Computed values

Ni2Si (Pnma, #62), diffusion of interstitial bromine, at the energy minimum Br displaces one Si atom and sits on its lattice site
functional: r2SCAN+rVV10 on rescaled r2SCAN geometries
remark: not checked against measurements; the whole cell distorts with the interstitial, so it may depend much on the cell's size; the small cell strains the interstitial, raising its energy; the small cell strains the saddle, raising its energy; the whole cell distorts at a saddle, so it may depend much on the cell's size; an unconverged hop may be higher; a lower path may have been missed
diffusion barrier along [010] without ZPE correction: 0.88 eV
diffusion barrier along [010] with r2SCAN zero-point correction: 0.87 eV

non-crystalline In–Ga–Zn oxide with [In]:[Ga]:[Zn] = 2:1:2, O atom (of a hydroxyl; neighbours Ga at 1.96 Å (which has 5 O), In at 2.26 Å (6 O), In at 2.26 Å (6 O); H at 1.004 Å; 1.0 Å from the defect) at interstitial H (charge +1; as a hydroxyl; nearest metals Ga at 2.5 Å, Ga at 2.5 Å, Zn at 2.6 Å, In at 2.7 Å and In at 2.7 Å)
functional: HSE06 on r2SCAN geometries
remark: such values missed their lab check; a learned potential made the glass; includes a lasting rearrangement of the glass
C_Q(¹⁷O): -3.68 MHz
electric field gradient asymmetry parameter: 0.58

dissociation of adsorbed CH2N into HCN* and H* on Al-terminated NiAl(100)
functional: RPBE//rev-vdW-DF2
remark: not checked against measurements
energy change of the surface reaction, each species adsorbed on its own: -0.11 eV

the reaction SiH3CH3* → SiH2CH3* + H* on Ru/Si-terminated CsCl-type RuSi(110) precovered with 2.1 tmm per nm², 0.97 nm² cell, tmm: trimethylenemethane
functional: harmonic transition-state theory on r2SCAN+rVV10//rev-vdW-DF2
remark: the same calculation in rev-vdW-DF2 missed its lab check on clean surfaces' barriers
lg(k_rev/s⁻¹) at 300 °C, site-normalised, unit coverages: 6.9
log₁₀ of the reaction probability per gas-surface collision at 300 °C, without blocking by the layer: 0.0

monoclinic ZrO2, gold dopant on a zirconium site (Au_{Zr}), total magnetization (μB): 1 for q = +2, 0 for q = +1, metastable minimum for q = +1
functional: DD-r2SCAN
remark: the host itself traps this carrier about as well
trap level Et − Ev (2+/+): 0.78 eV
trap depth Ec − Et (2+/+): 5.23 eV

aqueous cleavage of the Al-O bond of Al(OH)2(H2O)-OSi(OH)3 (a cluster model of a silicate of Al) by acetic acid, pathway with the entering group first bound to the metal, at 1 M etchant with 3 more explicit waters
functional: ωB97M-V/C-PCM//B3LYP-D4
remark: this method missed its lab check; includes the metal's uptake of water; the metal may hold too few waters; forms with a further bridge, which can be much lower, were left out
G_rel of the product complex (25 °C, reference: infinitely separated reactants): -11.1 kJ mol⁻¹

α-cristobalite SiO2(101) surface with 4.9 single silanol groups/nm², reaction Ta-O-H* + GaMe3 → Ta-O-GaMe2* + CH4 (next cycle's ligand exchange; following O-H* + TaCl5 → O-TaCl4* + HCl and then O-TaCl4* + H2O → O-TaCl3(OH)* + HCl and then O-TaCl3(OH)* + H2O → O-TaCl2(OH)2* + HCl and then O-TaCl2(OH)2* + H2O → O-TaCl(OH)3* + HCl and then O-TaCl(OH)3* + H2O → O-Ta(OH)4* + HCl; the grafted Ta is bonded to one O and one OH of the surface), 1.63 nm² supercell
functional: r2SCAN+rVV10
remark: not checked against measurements; other bonds change too
final-state energy with the by-product desorbed, referenced to the isolated reactants: -1.78 eV
reaction energy ΔE from non-interacting reactants to adsorbed products, desorption not included: -1.99 eV
energy change on desorption of the product molecule (adsorbed → gas): 0.21 eV

reaction TiI4* → TiI3* + I* on Al-terminated γ-TiAl(110) precovered with 3.7 CH3CH(CH2)CH3 per nm², surface cell area 1.37 nm²
functional: rev-vdW-DF2
remark: this method missed its lab check on clean surfaces' barriers; the surface itself rearranges; the layer rearranges into a higher form than its reference, and a lower one may exist; may include a further rebuilding of the surface; DFT didn't follow the whole path
Ea,app (from the gas-phase reactant): 0.60 eV